{"compound": "ZnRhNb2", "space_group": "Pmmm", "method": "r2SCAN", "unscreened intraband plasma energy [eV]": 6.02, "unscreened plasma energy (minimum over polarisation directions) [eV]": 5.96, "ħω of the lowest plasmon [eV]": 14.82, "Q_LSP (−ε′/ε″) at 633 nm": 0.21, "percentage of solar radiation absorbed by an opaque slab [%]": 36, "daylight transmittance of a 10 nm film [%]": 20}
{"compound": "Ir4RhNb", "space_group": "Cmmm", "method": "r2SCAN", "unscreened intraband plasma energy [eV]": 5.60, "unscreened plasma energy (minimum over polarisation directions) [eV]": 4.35, "ħω of the lowest plasmon [eV]": 13.39, "Q_LSP (−ε′/ε″) at 633 nm": 0.13, "percentage of solar radiation absorbed by an opaque slab [%]": 30, "daylight transmittance of a 10 nm film [%]": 10}
{"compound": "Ni3La4Sb8", "space_group": "I-42m", "method": "r2SCAN+rVV10", "unscreened intraband plasma energy [eV]": 3.04, "unscreened plasma energy (minimum over polarisation directions) [eV]": 1.19, "ħω of the lowest plasmon [eV]": 14.49, "percentage of solar radiation absorbed by an opaque slab [%]": 44, "daylight transmittance of a 10 nm film [%]": 40, "hyperbolic bandwidth [eV]": 0.00}
{"compound": "Sc4As3Se", "space_group": "Cmmm", "method": "r2SCAN", "unscreened intraband plasma energy [eV]": 3.83, "ħω of the lowest plasmon [eV]": 17.74, "percentage of solar radiation absorbed by an opaque slab [%]": 61, "daylight transmittance of a 10 nm film [%]": 39, "hyperbolic bandwidth [eV]": 0.00, "avg. Im ε_inter for λ from 800 to 2500 nm": 3.8}
{"compound": "PtPd3Ca2", "space_group": "R-3m", "method": "r2SCAN", "unscreened intraband plasma energy [eV]": 4.16, "unscreened plasma energy (minimum over polarisation directions) [eV]": 3.81, "ħω of the lowest plasmon [eV]": 8.72, "Q_LSP (−ε′/ε″) at 633 nm": 0.60, "percentage of solar radiation absorbed by an opaque slab [%]": 39, "daylight transmittance of a 10 nm film [%]": 32}
{"compound": "VSe2", "space_group": "C2/m", "method": "r2SCAN+rVV10", "unscreened intraband plasma energy [eV]": 1.93, "unscreened plasma energy (minimum over polarisation directions) [eV]": 0.38, "ħω of the lowest plasmon [eV]": 6.88, "percentage of solar radiation absorbed by an opaque slab [%]": 58, "daylight transmittance of a 10 nm film [%]": 42, "hyperbolic bandwidth [eV]": 0.00}
{"compound": "Ag6Pd3La2", "space_group": "P-62m", "method": "r2SCAN", "unscreened intraband plasma energy [eV]": 3.57, "unscreened plasma energy (minimum over polarisation directions) [eV]": 3.34, "ħω of the lowest plasmon [eV]": 8.80, "Q_LSP (−ε′/ε″) at 633 nm": 0.32, "percentage of solar radiation absorbed by an opaque slab [%]": 41, "daylight transmittance of a 10 nm film [%]": 36}
{"compound": "SnPt5Mn", "space_group": "P4/mmm", "method": "r2SCAN", "unscreened intraband plasma energy [eV]": 5.28, "unscreened plasma energy (minimum over polarisation directions) [eV]": 4.56, "ħω of the lowest plasmon [eV]": 21.13, "Q_LSP (−ε′/ε″) at 633 nm": 0.16, "percentage of solar radiation absorbed by an opaque slab [%]": 35, "daylight transmittance of a 10 nm film [%]": 15}